Compound  Space group  System  Functional  Result
In3AlO  Pm-3m  on the lattice of Sc3AlO  DFT-PBEsol  density of states within about 0.2 eV of the Fermi level 0.398 states/eV per atom; elastic constant C11 234.7 GPa; elastic constant C12 141.0 GPa; elastic constant C44 -11.25 GPa
Ni3In  Pm-3m  +5.4% shear strain between [110] and [001]  HISS  density of states within about 0.2 eV of the Fermi level 0.199 states/eV per atom; spin polarisation near the Fermi level 15.93 %; largest spin moment on one atom 0.864 μB